First-principles data

CH2 on Ni(111) was studied in rev-vdW-DF2, where its shortest bond from adsorbate C to surface Ni equals 1.90 Å, its shortest bond from adsorbate H to surface Ni equals 1.74 Å and its longest C-H bond length within the adsorbate equals 1.17 Å.